First-principles data

formula  space group  system  theory  remark  result
Cu3InTe4  I-42m, #121  -  r2SCAN+rVV10  -  E_f -0.19 eV per atom
CuInSn3S8  R3m, #160  -  r2SCAN+rVV10  -  total magnetic moment per atom 0.00 μB per atom
Pd5TlAs  P4/mmm  -  RPBE  −0.25 eV on another face  ΔE_H (RPBE) -0.46 eV
Li2GeTe3  Cmc21, #36  -  r2SCAN+rVV10  -  flatness of the Wulff construction 1.08; surface area fraction of the dominant form on the equilibrium crystal shape 27 %; Wulff-shape surface energy Σγ_hkl A_hkl/ΣA_hkl 0.33 J/m²
MnAl6Si2  P-62m, #189  (10-10) surface  DFT (r2SCAN)  -  specific surface energy 0.76 J/m²
Fe7Ga  Im-3m, #229  -  DFT (r2SCAN)  -  largest site-resolved magnetic moment 2.75 Bohr magnetons; magnetization 2.20 T; absolute value of the spin polarization at E_F 29 %; energetic preference for ferromagnetism over the lowest-lying alternative ordering 162 meV per magnetic atom
VSi7As8S8  P1, #1  -  r2SCAN+rVV10  -  E_f -0.35 eV per atom
Sr16Cu7MoO28  P1, #1  -  r2SCAN+U  -  mean atomic volume 14.3 Å³/atom